Calculated properties

[r2SCAN] amorphous indium gallium oxide with an atomic In:Ga ratio of 1:2, Ga atom (bonded to 5 O; 3.42 Å from the defect) at an O vacancy holding two H (charge 0; as two H on metals; the missing O was bonded to 3 Ga; nearest metals Ga at 1.9 Å, Ga at 2.3 Å, Ga at 2.7 Å, Ga at 3.0 Å and Ga at 3.3 Å) (remark: such values missed their lab check; a learned potential made the glass; includes a lasting rearrangement of the glass): ⁷¹Ga quadrupolar coupling constant C_Q = 9.3 MHz, quadrupole asymmetry parameter η = 0.17
[HSE06 on r2SCAN geometries] amorphous InGaZnO_x (In/Ga/Zn molar ratio 1/4/1), Ga atom (bonded to 4 O at 1.82 to 1.95 Å), quenched sample no. 7, free of defects (remark: such values missed their lab check; a learned potential made the glass): ⁷¹Ga quadrupolar coupling constant C_Q = -17.7 MHz
[r2SCAN] amorphous gallium zinc oxide with an atomic Ga:Zn ratio of 5:1, Ga atom (bonded to 4 O at 1.80 to 1.97 Å), quenched sample no. 7, free of defects (remark: such values missed their lab check; a learned potential made the glass): ⁷¹Ga quadrupolar coupling constant C_Q = 23.7 MHz, quadrupole asymmetry parameter η = 0.15
[LAK on r2SCAN geometries] amorphous In-Ga-Zn oxide (In:Ga:Zn = 2:3:1), Ga atom (neighbours O at 1.83, 1.86 and 1.89 Å; H at 1.62 Å; nearest metal Ga at 2.81 Å; 1.62 Å from the defect) at an O vacancy with one H 3.4 Å away (charge -1; as H on metal; the missing O was bonded to 2 In, 1 Ga and 1 Zn; the metals nearest to the vacant site are In at 1.5 Å, In at 1.8 Å, In at 2.6 Å, In at 2.8 Å and Ga at 3.4 Å) (remark: such values missed their lab check; a learned potential made the glass; metals trap two of the electrons, and in HSE06 such forms are almost never as stable as charge +1): ⁷¹Ga quadrupolar coupling constant C_Q = 15.4 MHz, quadrupole asymmetry parameter η = 0.75
[LAK on r2SCAN geometries] amorphous form of Ga2O3, Ga atom (bonded to 4 O; 3.45 Å from the defect) at interstitial H (charge -1; as a hydroxyl; nearest metals Ga at 2.4 Å, Ga at 2.4 Å, Ga at 2.6 Å, Ga at 2.6 Å and Ga at 2.6 Å) (remark: such values missed their lab check; a learned potential made the glass; metals trap two of the electrons; includes a lasting rearrangement of the glass): ⁷¹Ga quadrupolar coupling constant C_Q = 8.7 MHz
[r2SCAN] amorphous gallium zinc oxide with an atomic Ga:Zn ratio of 1:1, Ga atom (bonded to 4 O; 3.44 Å from the defect) at an O vacancy (charge 0; the missing O was bonded to 1 Ga and 2 Zn; nearest metals Zn at 1.4 Å, Ga at 1.7 Å, Zn at 1.9 Å, Ga at 3.1 Å and Ga at 3.4 Å) (remark: such values missed their lab check; a learned potential made the glass): ⁷¹Ga quadrupolar coupling constant C_Q = 9.1 MHz, quadrupole asymmetry parameter η = 0.24
[r2SCAN] amorphous indium gallium oxide with an atomic In:Ga ratio of 1:5, Ga atom (bonded to 4 O at 1.86 to 1.89 Å), quenched sample no. 3, free of defects (remark: such values missed their lab check; a learned potential made the glass): ⁷¹Ga quadrupolar coupling constant C_Q = 21.3 MHz, quadrupole asymmetry parameter η = 0.22
[r2SCAN] amorphous gallium zinc oxide with an atomic Ga:Zn ratio of 2:1, Ga atom (bonded to 4 O; 3.60 Å from the defect) at an O vacancy holding two H (charge 0; as two H on metals; the missing O was bonded to 3 Ga; nearest metals Ga at 1.8 Å, Ga at 2.1 Å, Ga at 2.2 Å, Zn at 3.4 Å and Ga at 3.5 Å) (remark: such values missed their lab check; a learned potential made the glass): ⁷¹Ga quadrupolar coupling constant C_Q = 20.8 MHz, quadrupole asymmetry parameter η = 0.48
[LAK on r2SCAN geometries] amorphous indium gallium oxide with an atomic In:Ga ratio of 2:1, Ga atom (bonded to 5 O; 3.38 Å from the defect) at interstitial H (charge -1; as a hydroxyl; nearest metals In at 2.1 Å, In at 2.4 Å, In at 2.4 Å, In at 2.7 Å and In at 2.8 Å) (remark: such values missed their lab check; a learned potential made the glass; the structure isn't a minimum in HSE06; it may ionize in a larger cell; metals trap two of the electrons, and in HSE06 such forms are almost never as stable as charge +1): ⁷¹Ga quadrupolar coupling constant C_Q = -18.0 MHz
[HSE06 on r2SCAN geometries] amorphous InGaZnO4 generated with a cooling rate of 270 K/ps, Ga atom (neighbours O at 1.87, 1.87 and 1.87 Å; H at 1.53 Å; nearest metal Zn at 3.02 Å; 1.53 Å from the defect) at an O vacancy with one H 4.6 Å away (charge +1; as H on metal; the missing O was bonded to 1 In and 3 Zn; the metals nearest to the vacant site are Zn at 1.9 Å, Zn at 2.3 Å, In at 2.6 Å, Zn at 2.9 Å and Ga at 3.2 Å) (remark: such values missed their lab check; a learned potential made the glass; includes a lasting rearrangement of the glass): ⁷¹Ga quadrupolar coupling constant C_Q = -30.0 MHz, quadrupole asymmetry parameter η = 0.16